DFT results

| Compound | Symmetry | System | Method | Computed band gap [eV] |
|---|---|---|---|---|
| CdPbSTe | R3m, #160 | in the unit cell of CdSnSTe | r2SCAN | 0.5 |